Simulation summary

formula	space group	case	method	result
rhombohedral Bi2Te3	R-3m	+3% uniaxial strain along [11-20]	rev-vdW-DF2	elastic strain energy 4.268 meV per atom; longitudinal stress in uniaxial tension (+) or compression (−) 1.254 GPa
γ-InSe	R3m	-3% biaxial strain in the (0001) plane, other dimensions held	BEEF-vdW	elastic strain energy 13.91 meV per atom; avg. in-plane stress (+ = tension) -2.379 GPa
iridium	-	biaxial ε_∥ = -1.6%, (111) plane	GFN1-xTB (tight binding)	elastic strain energy 8.812 meV per atom; avg. in-plane stress (+ = tension) -6.490 GPa
In5NP2As2	R3m	-0.8% biaxial strain in the (0001) plane	GGA-PBEsol	elastic strain energy 1.206 meV per atom; avg. in-plane stress (+ = tension) -1.006 GPa
zirconium disulfide	No. 186	[0001] axis strained uniaxially by +1.2%	r2SCAN+D3(BJ)	elastic strain energy 0.252 meV per atom; longitudinal stress in uniaxial tension (+) or compression (−) 0.379 GPa
ordered CuGaSe1.5Te0.5	No. 5	+2.4% shear deformation between [100] and [010]	GGA-PBEsol	elastic strain energy 1.639 meV per atom; shear stress 0.963 GPa
LuCu4In	No. 216	+3.6% biaxial strain parallel to (001), zero out-of-plane strain	PET-MAD-S 1.6 (machine-learned potential)	elastic strain energy 26.62 meV per atom; avg. in-plane stress (+ = tension) 7.400 GPa
indium monosulfide	No. 160	-3.6% biaxial strain parallel to (0001), zero out-of-plane strain	r2SCAN+D3(BJ)	elastic strain energy 26.06 meV per atom; avg. in-plane stress (+ = tension) -4.670 GPa
dehydroxylated pyrophyllite (Al2Si4O11)	No. 2	[010] axis strained uniaxially by +1.5%	rVV10	elastic strain energy 1.433 meV per atom; longitudinal stress in uniaxial tension (+) or compression (−) 2.364 GPa
HgZn3S3Te	R3m	-0.8% uniaxial strain along [1-100]	r2SCANh+SOC	elastic strain energy 0.517 meV per atom; longitudinal stress in uniaxial tension (+) or compression (−) -0.727 GPa
HfRuI6	No. 162	+1.5% biaxial strain parallel to (0001), zero out-of-plane strain	PET-MAD-S 1.6+D3(BJ) (machine-learned potential)	elastic strain energy 1.527 meV per atom; avg. in-plane stress (+ = tension) 0.438 GPa
AgBS2	No. 122	biaxial ε_∥ = -2%, (001) plane	PET-OMat-S+D3(BJ) (machine-learned potential)	elastic strain energy 4.780 meV per atom; avg. in-plane stress (+ = tension) -2.533 GPa
ceria (CeO2)	Fm-3m	+2.4% uniaxial strain along [110], other dimensions held	PET-OMat-S (machine-learned potential)	elastic strain energy 6.002 meV per atom; longitudinal stress in uniaxial tension (+) or compression (−) 5.681 GPa
Cs2BaCd2Se4	No. 12	[100] axis strained uniaxially by +3.6%	BEEF-vdW	elastic strain energy 4.813 meV per atom; longitudinal stress in uniaxial tension (+) or compression (−) 1.123 GPa
BSi2As	I-42d	+1.5% biaxial strain in the (001) plane, other dimensions held	MACE-MPA-0 (machine-learned potential)	elastic strain energy 3.525 meV per atom; avg. in-plane stress (+ = tension) 2.222 GPa
ordered AlP0.5As0.25Sb0.25	No. 38	+1.5% biaxial strain parallel to (001), zero out-of-plane strain	GGA-PBEsol	elastic strain energy 5.005 meV per atom; avg. in-plane stress (+ = tension) 2.297 GPa
SrCuTeF	No. 129	+2.4% strain along [100], no Poisson relaxation	DFT-LDA	elastic strain energy 3.779 meV per atom; longitudinal stress in uniaxial tension (+) or compression (−) 2.941 GPa
As2Se3	R-3m	+3.6% biaxial strain in the (0001) plane, other dimensions held	DFT-LDA	elastic strain energy 25.37 meV per atom; avg. in-plane stress (+ = tension) 4.912 GPa
ordered Hg0.2Zn0.8Se0.2Te0.8	No. 8	biaxial ε_∥ = -0.75%, (001) plane	Stillinger-Weber (force field)	elastic strain energy 0.821 meV per atom; avg. in-plane stress (+ = tension) -0.611 GPa
InGaAlAs3	No. 156	[0001] axis strained uniaxially by -3%	GGA-PBEsol	elastic strain energy 7.976 meV per atom; longitudinal stress in uniaxial tension (+) or compression (−) -3.420 GPa
YScIn2N4	No. 12	biaxial ε_∥ = +1.2%, (001) plane	GGA-PBEsol	elastic strain energy 3.416 meV per atom; avg. in-plane stress (+ = tension) 3.490 GPa
MgYScHfO6	R3	-2.4% biaxial strain in the (0001) plane	DFT-LDA	elastic strain energy 15.49 meV per atom; avg. in-plane stress (+ = tension) -8.945 GPa
InAlSb2	R3m	+0.75% biaxial strain in the (0001) plane	r²SCAN	elastic strain energy 1.216 meV per atom; avg. in-plane stress (+ = tension) 0.785 GPa
Cu3AgCl4	No. 121	biaxial ε_∥ = +1.6%, (001) plane	GFN1-xTB (tight binding)	elastic strain energy 1.152 meV per atom; avg. in-plane stress (+ = tension) 0.520 GPa